Q: What does CAM-B3LYP give for PbB2Se3S [C2] (remark: doubtful: it includes the strain energy of another functional's geometry)?
A: The ΔH_mix relative to PbB2Se4 (I422) and PbB2S4 (I422) is 3.129 meV/atom.